1. gas-phase dissociative ionization e⁻ + SiMe2(NEtMe) → SiMe(NEtMe) + CH3⁺ + 2 e⁻: PBE0-D3(BJ)//ωB97X-D3(BJ) (remark: not checked against measurements) thermochemical threshold Eth(0 K) 12.16 eV
2. isolated Fe adatom on Co(0001): RPBE nearest Co neighbor distance in the transition-state geometry of the most favorable hop 2.26 Å, transition-state height above the clean surface's topmost atom, for the lowest-barrier hop 1.79 Å, Bader charge at the saddle point of the lowest-barrier hop 0.24 e, absolute Hirshfeld spin moment of the adatom at the saddle point of the easiest hop 3.23 Bohr magnetons
3. monoclinic ZrO2 in P21/c, O interstitial, charge -1, spin 1/2, about C1 symmetry, nucleus: Zr with 8 O at 2.06 to 2.37 Å, 2.36 Å from the atom with the most spin: r2SCAN on HSE06 geometries (remark: this charge is never the stable one) ⁹¹Zr quadrupole coupling constant CQ -32.8 MHz, atomic spin population (Voronoi partitioning) -0.005 electrons
4. NH2/NH-terminated amorphous Si3N4 (4.3 NH2/nm², 4.3 NH/nm²), reaction N-H* + MoCp2H2 → N-MoH2(C5H5)* + CpH (MoCp2H2 = bis(cyclopentadienyl)dihydridomolybdenum) at a full inhibitor layer of acetylacetone (enol) (bound by Hacac + NH2* → C5H7O2* + NH3; 3.4 per nm²), cell footprint 1.16 nm², gas pressure set to 10 Pa: transition-state theory on r2SCAN+rVV10 (remark: not checked against measurements; a structure isn't fully relaxed; from a constrained structure, not a true saddle; its edge-sharing tetrahedra may be unusually reactive; one patch of a glass that a learned potential made; the final products' energy is unknown; the slab has a lower form; with estimated vibrations) log10 of the net rate per site in s⁻¹ at 150 °C, ignoring competing reactions -86.5, log10 of the net rate per site in s⁻¹ at 250 °C, ignoring competing reactions -70.3, log10 of the net rate per site in s⁻¹ at 350 °C, ignoring competing reactions -59.2
5. cubic Cu in Fm-3m, solute Si on the (111) surface, unreconstructed Cu(557), A steps ({100} microfacets), 12.4 Å wide terraces, 1 Si atom per 7.6 Å of step edge, with respect to Si replacing a first-layer Cu atom in the middle of the terrace: PBEsol (remark: not checked against measurements; sensitive to the k-mesh) site energy of the solute embedded in the step edge in place of one copper atom 0.00 eV, E_site (solute replacing top-layer Cu at the step foot) 0.17 eV, site energy of the solute adsorbed at the step, with a bulk reservoir for the extra copper atom 0.38 eV, E_site (solute adatom on the terrace, μ_Cu = E_bulk per atom) 1.47 eV
6. La,Al-codoped polar orthorhombic (Pca2_1) HfO2 with La on 6.25% and Al on 6.25% of the cation sites and compensating vacancies on 3.12% of the O sites, fully relaxed, one Hf28La2Al2O62 special quasirandom structure (SQS), single-domain, x_1 along the long axis and x_3 along P, with P referenced to fluorite: HSE06 (remark: not checked against measurements; the polar phase is strongly distorted) C11 260 GPa, C22 362 GPa, C33 364 GPa, C23 119 GPa, C13 74 GPa, C12 97 GPa
7. aminated (001) surface of monoclinic HfO2 with bridging NH2 and OH densities of 3.8 and 3.8 nm⁻², respectively, reaction SiMe3(NMe2) → SiMe3* + NMe2* (SiMe3(NMe2) = (dimethylamino)trimethylsilane), cell footprint 1.06 nm², gas pressure set to 10 Pa: transition-state theory on rev-vdW-DF2//r2SCAN+rVV10 (remark: this method missed its lab check on sticking probabilities; the slab has a lower form; with estimated vibrations) log10 of the first-order rate constant for reaction of the adsorbed species, in s⁻¹, at 250 °C 0.2
8. clean TiN(100), C atom (bonded to 4 C) of intact adsorbed tBuCOOH, coverage = 0.86/nm2: RPBE ΔSCF on r2SCAN+rVV10 geometries (remark: not checked against measurements; at best metastable, as a reacted form is lower; the hole is probably overscreened in this small cell) core-level C 1s binding-energy shift (relative to C bonded to 4 C in gaseous tBuCOOH, after adding the adsorbate-free surface's work function) -2.42 eV
9. the gas-phase protolysis SiCl4 + HCOOH → SiCl3OCHO + HCl: transition-state theory with Eckart tunneling on PW6B95-D3(BJ)//ωB97X-D3(BJ) (remark: the same calculation in ωB97M-V missed its lab check on rates) base-10 logarithm of the limiting high-pressure rate constant k∞ in cm³ molecule⁻¹ s⁻¹ at 100 °C -25.7, base-10 logarithm of the limiting high-pressure rate constant k∞ in cm³ molecule⁻¹ s⁻¹ at 200 °C -23.4, base-10 logarithm of the limiting high-pressure rate constant k∞ in cm³ molecule⁻¹ s⁻¹ at 300 °C -21.8, base-10 logarithm of the limiting high-pressure rate constant k∞ in cm³ molecule⁻¹ s⁻¹ at 400 °C -20.7
10. Al(CH3)3Cl(ads) → Al(CH3)3(ads) + Cl(ads) on Al3Sc(111) with mixed Al/Sc termination: harmonic transition-state theory on RPBE//rev-vdW-DF2 (remark: the path may rise further; only an estimate, as no saddle converged) log10 of the reverse rate constant in s⁻¹ at 300 °C, per site at unit coverages 8.4
11. hexagonal Ti in P63/mmc, neutral vacancy: r2SCAN (remark: not checked against measurements) energy of formation 2.33 eV; vs experimental value: Ti (β (bcc), Im-3m): vacancy formation energy 1.55 eV
12. tetragonal CuAl2 in I4/mcm, free-standing 0.95 nm diameter [110] nanowire, Al28Cu14 per period, 42 atoms in total: r2SCAN broken-bond fraction of the ideal bulk-truncated structure (bulk bonds ≤ 3.06 Å) 24 %, ratio of undercoordinated to total atoms Nuc/N_tot for the ideal bulk truncation 76 %